Computed values

NiPtCoMn in Imma, No. 74
functional: r2SCAN
remark: doubtful: it includes the strain energy of another functional's geometry
mixing energy relative to Co$_2$PtNi and Mn$_2$PtNi in the Cmmm structure: 28.90 meV/atom